Calculated properties

formula  space group  system  method  result
HgTi3  Pm-3m  -  GGA-PBEsol  bulk modulus K 129 GPa
Ge2PBr  -  sheet, -1% biaxial strain in its plane  MACE-MPA-0 (machine-learned potential)  min. optical phonon freq. at Γ (imag. as negative) -37.98 1/cm